{"formula": "an O vacancy near the interface of amorphous Al2O3 on monolayer MoS2", "case": "2.1 Å into the amorphous Al2O3 from interface 1, total charge 0, reaction: the O vacancy + H2 → 2 H on its cations", "xc": "r2SCAN+rVV10 + harmonic transition-state theory", "remark": "one path at one site in one model; may include a change elsewhere in the stack; only H's modes are counted; no tunnelling; not checked against measurements", "ratio of forward rate constants for H and D, kf(H)/kf(D), at 125 °C": 3.0, "ratio of forward rate constants for H and D, kf(H)/kf(D), at 400 °C": 2.3, "KIE (kH/kD) of the reverse reaction at 125 °C": 2.1, "KIE (kH/kD) of the reverse reaction at 400 °C": 1.7}